Simulation summary

r²SCAN predicts that Ga$_2$O$_3$ (space group R$\bar{3}$c, #167) (corundum lattice, stretched along [0001] with full lateral and shear relaxation) (remark: past the first instability in r2SCAN) has a transverse strain (perpendicular to the load and to [2-1-10], at 12.5% tensile strain) of -2.3 %, a transverse strain (perpendicular to the load and to [2-1-10], at 15% tensile strain) of -2.6 %, a transverse strain (perpendicular to the load and to [2-1-10], at 17.5% tensile strain) of -2.8 %, a transverse strain (perpendicular to the load and to [2-1-10], at 20% tensile strain) of -2.6 %, a transverse strain (perpendicular to the load and to [2-1-10], at 21.2% tensile strain) of -2.6 % and a transverse strain (perpendicular to the load and to [2-1-10], at 22.5% tensile strain) of -2.1 %. HISS gives missing oxygen atom in the amorphous InGaZnO$_4$ network (168-atom cell, configuration 8, Fermi energy at the conduction band edge, ½O$_2$ reference) (remark: a learned potential made the glass; not checked against measurements) a formation energy at the most stable site (charge +2) of 2.83 eV. LC-ωPBE-D3(BJ)/SMD//B3LYP-D4 gives the cleavage of the Si–O bond by HF in water for the Si(OH)$_3$-OSi(OH)$_3$ cluster model of SiO$_2$ (associative path, 1 extra explicit water, 1 M etchant) (remark: this method missed its lab check; in ωB97M-V/SMD it lies below a neighboring minimum, so is no barrier from that side) a Gibbs energy of the fourth transition state relative to the separated reactants (Si-O breaks, 25 °C) of 38.4 kJ/mol. r²SCAN predicts that a free-standing 2.93 nm thick (010) film of TiSi2 (space group Cmcm) (21 atomic layers, both faces Si-terminated and cut 1.99 Å above the next Ti layer, 300 K, current along [100]) (remark: not checked against measurements) has a ballistic conductance per width of 15.5 G₀/nm, a ballistic conductance per cross-sectional area of 0.411 ×10¹⁵ S/m², a ratio to the bulk's ballistic conductance per area of 1.13 and a ratio to the bulk's conductivity (at the same constant relaxation time) of 1.08. r2SCAN+rVV10 gives ZrO$_2$:Pr (18.8 cat%) in the monoclinic P21/c phase with compensating V_O on 4.69% of sites (zero pressure, one Zr$_{26}$Pr$_6$O$_{61}$ SQS) (remark: not checked against measurements) a Hill bulk modulus of 152 GPa and a Hill shear modulus of 72 GPa. r²SCAN gives H interstitial close to the Ge(001)/GeO$_2$ interface (0.1 Å into the Ge from interface 2, bonded to 1 O at charge +1, bonded to 1 O at charge -1) (remark: one site in one model; the H stays a proton, with its electrons on the stack's own atoms; the same calculation in HSE06 missed its lab check) an effective correlation energy U (charge 0) of -0.69 eV. DD-PBE0 on HSE06 geometries predicts that N on O's site next to Na on Mg's site in MgO (space group Fm-3m) (charge +3, spin 1/2, about C1 symmetry, nucleus: O with 6 Mg at 1.88 to 2.21 Å, 3.13 Å from the atom with the most spin) has an isotropic ¹⁷O hyperfine coupling a of -0.99 MHz, an axial ¹⁷O hyperfine coupling b (A∥ = a + 2b) of -0.91 MHz, a quadrupole coupling eQVzz/h of ¹⁷O of 0.77 MHz and a net spin on the atom (in its Voronoi cell) of 0.003 electrons. GGA-PBEsol predicts that a 2-atom Mn cluster on bare TaC(100) (lowest form found, unreacted with the surface) (remark: the same calculation in r2SCAN+rVV10 missed its lab check) has a binding energy per atom against isolated adatoms (positive if bound) of 0.56 eV, an energy to detach one atom as an isolated adatom of 1.12 eV and a binding energy per atom against free atoms (positive if bound) of 3.16 eV.